| formula | functional | remark | result |
|---|---|---|---|
| F on O's site in amorphous In2O3 | r2SCAN meta-GGA | a learned potential made the glass; not checked against measurements; the sites that gave a value needn't be typical | standard deviation over sites of the reaction energy of filling the O vacancy (from ½F2, charge 0 when empty and +1 when filled, Fermi level at the conduction band minimum) 0.29 eV |
| one Cl atom replacing one O atom in amorphous In-Ga oxide (In:Ga atomic ratio 2:1) | HISS | a learned potential made the glass; not checked against measurements; only 4 of 8 sites gave a value; the sites that gave a value needn't be typical | standard deviation over sites of the reaction energy of filling the O vacancy (from ½Cl2, charge +2 when empty and +1 when filled, Fermi level at the conduction band minimum) 0.63 eV |